DFT results

| formula | symmetry | system | functional | result |
|---|---|---|---|---|
| Ti4TaAl3 | P4/mmm | (112) surface | RPBE | adsorption energy of H by RPBE -1.07 eV; adsorption energy of OH by RPBE -1.962 eV; adsorption energy of H less that of OH by RPBE 0.89 eV |
| cubic Ca6 O1 Sn2 | Fm-3m | interstitial Li atom | the study of a defect (r2SCAN, against HSE06's band edges) | defect's formation energy in mid-gap, under the growth that favours it 1.42 eV; interstitial's formation energy in mid-gap, from its element 1.38 eV |
| TaVC | P3m1 | - | DFT (r2SCAN) | bulk modulus 250 GPa |
| Mn3Co4Ga | I4/mmm | (116) surface | DFT (r2SCAN) | surface energy 2.24 J/m2 |
| Y2IrO6 | P212121 | - | DFT (r2SCAN) | density 6.57 g/cm³; energy above competing phases 11 meV/atom; cohesive energy 6.10 eV/atom |
| triclinic Cu1 In24 S36 Si11 | P1 | - | r2SCAN+rVV10 | density 3.97 g/cm³; energy above competing phases 104 meV/atom; cohesive energy 3.77 eV/atom |
| rhombohedral C3 N2 Zr5 | R-3m | interstitial Ni atom | DFT (r2SCAN) | binding energy of one added Ni atom -4.33 eV; volume that one added Ni atom takes up 14.0 Å³; change of the cell's net moment with one Ni atom added 0.00 μB |
| tetragonal Bi1 Gd1 Sr1 | I4/mmm | - | DFT (LDA) | surface energy of the lowest termination of the easiest face 0.42 J/m²; work function of the lowest termination of the easiest face 2.32 eV |
| orthorhombic Cr1 S4 Sc1 Zn1 | Imma | - | DFT (r2SCAN) | density 3.58 g/cm³; energy above competing phases 30 meV/atom; cohesive energy 4.40 eV/atom |
| tetragonal Ga1 N4 P1 Zn2 | I-4 | P-on-N antisite | the study of a defect (r2SCAN, along one configuration coordinate) | width of the defect's emission band at half its height, at 300 K 0.42 eV; defect's Huang-Rhys factor 5.1 |
| δ-AuSn(10-10) surface | P63/mmc | - | RPBE | work function 4.02 eV |
| cubic Co4 Fe3 Ga1 | Im-3m | - | DFT (r2SCAN) | largest atomic moment 3.05 μB; magnetisation 1.89 T; size of the spin polarisation at Fermi level 64 %; lead of parallel spins over the best other order 199 meV per magnetic atom |
| Ba3Ge5 | Cmcm | - | DFT (r2SCAN) | energy of formation -0.64 eV/atom |
| tetragonal Ga1 Li1 Mg6 O8 | P4/mmm | - | hybrid DFT (HSE06) | calculated band gap with spin-orbit coupling 4.46 eV |
| orthorhombic Fe4 Ni5 Zn1(110) surface | Pmmm | - | DFT (r2SCAN) | surface energy 2.11 J/m2 |
| monoclinic In2 Se3 Zr1 | P21/m | - | hybrid DFT (HSE06) | calculated band gap 0.37 eV |